Computed values

compound; space group; theory; result; experimental value
monoclinic HgZnTe2; No. 8; r2SCAN+rVV10 and r2SCAN; mean ε∞ 10.43; -
α-B; -; r2SCAN; "mean ε∞ 9.00; ⟨ε_static⟩ 9.2; average polar optical phonon (POP) energy 95 meV; mean energy of the phonon modes ⟨Eph⟩ 88 meV"; "B (beta-rhombohedral, R-3m): electronic permittivity = 8.4 (polycrystal, short-wavelength side of the 21 um absorption band); B (β-rhombohedral, R-3m): static permittivity = 10.6"